Computed values

Task: estimate the derived from a calculation of effective masses (r²SCAN on HSE06+D3's structure, without spin-orbit coupling) result for SbSCl [Pnma].
Answer: limited electron density-of-states effective mass (r2SCAN) 1.21 m₀